{"formula": "C24H32FeN8O4", "sg": "#2", "xc": "r2SCAN+rVV10", "electron effective mass m* (in-plane) [m_0]": 2.9, "electron effective mass for density of states calculations [m_0]": 9.8, "electron effective density of states (Nc) at room temperature [cm⁻³]": 7.7e+20, "spacing of the two lowest conduction bands in the spin channel of the CBM [eV]": 0.00, "m_dh* [m_0]": 11, "N_v at room temperature [cm⁻³]": 8.9e+20}